Simulation summary

| compound | space group | functional | remark | formation energy [eV/atom] |
|---|---|---|---|---|
| MgTiCu2Ga2 | P-3m1 | r2SCAN+D3(BJ)-ATM+SOC | - | -0.33 |
| Ti3Rh2CoAl3 | P-62m | MACE-MPA-0 (machine-learned potential) | - | -0.72 |
| YCu3Si2 | Cmmm | DFT (PBEsol) | - | -0.44 |
| VCrC | P3m1 | DFT (PBEsol) | - | -0.36 |
| CdZn4O5 | I4/mmm | MACE-MPA-0 (machine-learned potential) | - | -1.33 |
| Ti2AuC | R3m | PET-OMAD-S (machine-learned potential) | - | -0.73 |
| SiSn | P3m1 | DFT (r2SCAN) | - | 0.15 |
| TaZrMo2P4 | Amm2 | PET-OMat-S (machine-learned potential) | - | -0.82 |
| WRuIr2 | Cmcm | DFT (PBEsol) | - | -0.35 |
| Cs2RbKClF3 | Pm | PBEsol+D3(BJ) | - | -2.73 |
| Al5P2AsBi2 | C2 | r2SCAN+SOC | - | -0.35 |
| In2Ga2Se2STe | Cm | HSE06+D3(BJ) | - | -0.57 |
| Rb2LiScCl6 | Fm-3m | DFT (PBEsol) | - | -2.10 |
| Hg2Pb2AsP2Sb | C2 | SCAN+rVV10 | - | 0.16 |
| HfAu2 | I4/mmm | BEEF-vdW | - | -0.48 |
| CaMg2Al2 | I4/mmm | PET-OMat-S (machine-learned potential) | - | -0.11 |
| La4Pt2Si5Ge | Fmm2 | DFT (r2SCAN) | - | -1.05 |
| Mg3In2 | P-3m1 | hybrid DFT (HSE06) | doubtful: it includes the strain energy of another functional's geometry | 0.01 |
| MgHgTeSe | Cm | DFT (PBEsol) | - | -0.60 |
| RbCd4P2As | R-3m | r2SCAN+rVV10 | - | -0.30 |
| Na2LiZr3Rh3Sn3 | Imm2 | SG4 | - | -0.57 |
| TiPdGe | P-62m | SOGGA | - | -0.78 |
| CaMg7SeSTe6 | Pm | DFT (r2SCAN) | - | -1.24 |
| ZnHg4S2Te3 | R3m | PET-OMat-S (machine-learned potential) | - | -0.20 |
| Mg3Rh4Al | P4/mmm | DFT (PBEsol) | - | -0.59 |
| Ba2SnNbO6 | Fm-3m | vdW-DF-cx | - | -2.75 |
| CdBeSe2 | I-42d | rSCAN | doubtful: it includes the strain energy of another functional's geometry | -0.82 |
| CdGe2Sn3Se6 | C2/m | DFT (PBEsol) | - | -0.35 |
| MgNiO2 | P4/mmm | r2SCAN+rVV10 | - | -2.09 |
| CrTe2 | Pa-3 | SevenNet-0 (machine-learned potential) | - | -0.21 |
| ScZnIn | F-43m | DFT (r2SCAN) | - | -0.43 |
| La2Ag3Zn | Cm | DFT (r2SCAN) | - | -0.33 |